Calculated properties

1. HfZrPtN (P-6m2): GGA-PBEsol calculated band gap 0.00 eV
2. AgInS2O8 (C2/m): SevenNet-0 (machine-learned potential) enthalpy of formation -1.31 eV per atom
3. NOClF₄ (I4cm), at 3 GPa: HSE06+D3 min. optical phonon freq. at Γ (imag. as negative) 63.28 1/cm
4. Pt4AlGa3 (Im-3m): HSE06 hybrid DFT enthalpy of formation -0.75 eV per atom
5. Au₇Ge (Fm3̄m): MACE-MPA-0 (machine-learned potential) longitudinal acoustic velocity (polycrystalline average) 2.796 km s⁻¹, transverse elastic wave velocity in the polycrystal 0.713 km s⁻¹, Debye temperature from elastic constants 92.11 K
6. HfSTe (P-3m1): rVV10 D(E) averaged from about 0.2 eV below to about 0.2 eV above EF 0.313 states/eV per atom
7. BaGaAlSe4 (P4/nbm), +0.75% biaxial strain in the (001) plane: r2SCAN meta-GGA strain energy 0.601 meV per atom, mean in-plane stress σ∥ (positive = tensile) 0.431 GPa
8. Ta2Pb (I4/mmm), -3.6% biaxial strain in the (110) plane, other dimensions held: TM D(E) averaged from about 0.2 eV below to about 0.2 eV above EF 0.386 states/eV per atom, Fermi velocity averaged over the Fermi surface 5.248 10⁵ m/s, strain energy 71.52 meV per atom, mean in-plane stress σ∥ (positive = tensile) -18.02 GPa
9. CoRbF₆ (R3̄m): GGA-PBEsol elastic modulus C13 6.85 GPa, elastic modulus C33 35.12 GPa, elastic modulus C44 3.27 GPa, isotropic Poisson ratio (VRH) 0.328, longitudinal acoustic velocity (polycrystalline average) 2.603 km s⁻¹, transverse elastic wave velocity in the polycrystal 1.317 km s⁻¹
10. Lu₂C₃N₆ (R3̄c), +1.6% uniaxial deformation along [11̄00], cell otherwise fixed: RS-DDH calculated direct band gap 6.433 eV
11. Rh₂LaB₂C (I4/mmm): HSE06 hybrid DFT (remark: without LO-TO splitting) highest-frequency Γ mode without LO–TO splitting 1226 1/cm
12. AuYBaTe₃ (Cmcm): MACE-MPA-0 (machine-learned potential) min. optical phonon freq. at Γ (imag. as negative) 10.61 1/cm
13. Zn₅CdS₄Te₂ (Cm): Stillinger-Weber (force field) min. optical phonon freq. at Γ (imag. as negative) 74.65 1/cm
14. 2H-WS2 (P63/mmc), +0.75% uniaxial strain along [11-20]: HSE06+D3(BJ) calculated band gap 1.55 eV; vs observed: unstrained WS2 (2H, P63/mmc): band gap 1.3 eV (bulk)
15. Al₂In₃P₂As₃ (R3m): MACE-MPA-0 (machine-learned potential) (remark: without LO-TO splitting) highest-frequency Γ mode without LO–TO splitting 408 1/cm
16. Ba2In2O5 (P4/mmm): GGA-PBEsol min. optical phonon freq. at Γ (imag. as negative) 44.16 1/cm
17. ilmenite-type LiNbO3 (R-3), +1.5% shear strain between [1-100] and [11-20]: HSE06 hybrid DFT calculated band gap 5.56 eV; vs observed: unstrained LiNbO3 (ferroelectric, R3c): optical gap 3.78 eV (direct, optical absorption)
18. SnCdCu₂Se₃Te (Cm), -0.5% (010) biaxial strain: r2SCAN0 calculated direct band gap 1.418 eV
19. CdPbSTe (P3m1): r2SCAN meta-GGA enthalpy of formation -0.49 eV per atom
20. SnCdO₃ (Cmcm): HSE06 hybrid DFT mean atomic volume 12.0 Å³ per atom
21. Mg4S3Te (R3m): LDA+U harmonic mean of the directional hole effective masses 0.431 m0
22. Ga₂ZnCuSr (I4̄m2): PET-OMAD-S (machine-learned potential) (remark: without LO-TO splitting) highest-frequency Γ mode without LO–TO splitting 205 1/cm
23. Mg3GaN3 (P4/mmm): TASK D(E) averaged from about 0.2 eV below to about 0.2 eV above EF 0.258 states/eV per atom
24. Ca2BN2I (R-3m): GGA-PBEsol (remark: without LO-TO splitting) highest-frequency Γ mode without LO–TO splitting 1735 1/cm